{"compound": "InCuSnS3", "space_group": "P21/m, #11", "method": "DFT (PBEsol)", "B_0 [GPa]": 48}